Computed values

[binary-encounter-Bethe (BEB) theory on G0W0 levels//ωB97X-D3(BJ)] gaseous RuBr, name: ruthenium monobromide (remark: not checked against measurements): maximum of the total ionization cross section σ_ion(E) for electron collisions = 11.9 Å², electron energy at the ionization cross section maximum = 63 eV
[binary-encounter-Bethe (BEB) theory on G0W0 levels//ωB97X-D3(BJ)] gaseous tBuSH, name: tert-butanethiol (remark: this method missed its lab check): maximum of the total ionization cross section σ_ion(E) for electron collisions = 16.0 Å²
[binary-encounter-Bethe (BEB) theory on G0W0 levels//ωB97X-D3(BJ)] gaseous La(OH), name: hydroxolanthanum (remark: not checked against measurements): maximum of the total ionization cross section σ_ion(E) for electron collisions = 10.4 Å², electron energy at the ionization cross section maximum = 46 eV
[binary-encounter-Bethe (BEB) theory on Hartree-Fock orbitals with an ωB97M-V threshold] gaseous CHFBr, name: bromofluoromethyl radical (remark: this method missed its lab check): maximum of the total ionization cross section σ_ion(E) for electron collisions = 6.71 Å²
[binary-encounter-Bethe (BEB) theory on Hartree-Fock orbitals with an ωB97M-V threshold] gaseous ZnEt2(NH3), name: amminediethylzinc (remark: this method missed its lab check): maximum of the total ionization cross section σ_ion(E) for electron collisions = 17.7 Å²
[binary-encounter-Bethe (BEB) theory on G0W0 levels//ωB97X-D3(BJ)] gaseous GaH(NMe2)2, name: bis(dimethylamido)hydridogallium (remark: this method missed its lab check): maximum of the total ionization cross section σ_ion(E) for electron collisions = 20.8 Å²
[binary-encounter-Bethe (BEB) theory on G0W0 levels//ωB97X-D3(BJ)] gaseous HfHCl, name: chlorohydridohafnium (remark: not checked against measurements; spin-contaminated): maximum of the total ionization cross section σ_ion(E) for electron collisions = 9.80 Å², electron energy at the ionization cross section maximum = 58 eV
[binary-encounter-Bethe (BEB) theory on G0W0 levels//ωB97X-D3(BJ)] gaseous GeBr2, name: dibromogermylene (remark: this method missed its lab check): maximum of the total ionization cross section σ_ion(E) for electron collisions = 12.6 Å²
[binary-encounter-Bethe (BEB) theory on G0W0 levels//ωB97X-D3(BJ)] gaseous InH2(OMe), name: dihydrido(methoxo)indium (remark: this method missed its lab check): maximum of the total ionization cross section σ_ion(E) for electron collisions = 10.2 Å²
[binary-encounter-Bethe (BEB) theory on G0W0 levels//ωB97X-D3(BJ)] gaseous Ni(CO)2(thf), name: dicarbonyl(tetrahydrofuran)nickel (remark: not checked against measurements): maximum of the total ionization cross section σ_ion(E) for electron collisions = 23.5 Å², electron energy at the ionization cross section maximum = 90 eV
[binary-encounter-Bethe (BEB) theory on G0W0 levels//ωB97X-D3(BJ)] gaseous Zr(MeCp)Me, name: methyl(methylcyclopentadienyl)zirconium (remark: not checked against measurements): maximum of the total ionization cross section σ_ion(E) for electron collisions = 25.3 Å², electron energy at the ionization cross section maximum = 66 eV
[binary-encounter-Bethe (BEB) theory on G0W0 levels//ωB97X-D3(BJ)] gaseous TiCpCl3, name: trichloro(cyclopentadienyl)titanium (remark: not checked against measurements): maximum of the total ionization cross section σ_ion(E) for electron collisions = 25.3 Å², electron energy at the ionization cross section maximum = 71 eV